DFT results

With DFT (PBEsol), we obtain for Pb$_2$Sn$_2$SSe$_3$ (P4mm) (remark: without LO-TO splitting) a highest zone-center phonon frequency of 165 cm⁻¹.
With HISS, we obtain for the (010) surface of HgZn$_2$SSe$_2$ (Cm) (4.0 Å thick film) an electron affinity of 3.41 eV.
With r2SCAN meta-GGA, we obtain for Br substituting for I in Fr$_2$YInI$_6$ (Fm$\bar{3}$m) (1/24 substitution) a lattice constant a of 12.65 Å, a mean distance from the doped site to its 2 nearest neighbours of 3.032 Å and a change in volume per atom of -0.673 %.
With HSE06 hybrid DFT, we obtain for Ga substituting for Al in delafossite CuAlO2 (R-3m) (1 in 7) a theoretical widest gap near the Fermi level of 3.372 eV and a theoretical gap between filled and empty levels of 3.372 eV.
Calculations on a neutral vacancy on the Ta sublattice in TiTa$_2$Mo$_3$ (P4/mmm) (24-atom cell, chemical potentials of the pure elements) with mBEEF (remark: doubtful: it includes the strain energy of another functional's geometry) yield a formation energy of 4.65 eV.
With HSE06 hybrid DFT, we obtain for Hg substituting for Ag in Ag$_2$MnF$_5$ (C2/c) (1/8 substitution) a theoretical widest gap near the Fermi level of 1.670 eV, a theoretical gap between filled and empty levels of 1.670 eV, a net spin moment of the cell of 1 μB and a largest spin moment on one atom of 3.461 μB.
With r2SCAN meta-GGA, we obtain for the (10$\bar{1}$0) surface of Cs$_2$ScCoBr$_6$ (P$\bar{3}$m1) (19.7 Å thick film) an ionization potential of 3.48 eV.
Calculations on Ag substituting for Mg in MgC$_2$ (P4$_2$/mnm) (1/16 substitution) with DD-r²SCANH (remark: doubtful) yield a theoretical widest gap near the Fermi level of 2.627 eV.
With HSE06+D3(BJ), we obtain for a neutral vacancy on the Cl sublattice (1-fold site) in ICl (Cm) (cell size N$_{atoms}$ = 32) a theoretical widest gap near the Fermi level of 1.814 eV, a theoretical gap between filled and empty levels of 0.506 eV, a net spin moment of the cell of 1 μB and a largest spin moment on one atom of 0.363 μB.
Calculations on ZrTiAs$_2$TeSe (Imm2) with DFT (PBEsol) yield a density of states within about 0.4 eV of the Fermi level of 0.197 states/eV per atom and an energy of mixing from ZrTiAs2Te2 and ZrTiAs2Se2 in the Imm2 structure of 26.63 meV/atom.
With r²SCAN+rVV10, we obtain for the (110) surface of BaY2Ag3 (P4/mmm) (5.2 Å film) (remark: doubtful) a density of states within about 0.2 eV of the Fermi level of 1.018 states/eV per atom.
With r²SCAN+D4, we obtain for the (010) surface of CdZn$_4$Te$_5$ (Cm) (6.5 Å thick film) an ionization potential of 5.44 eV.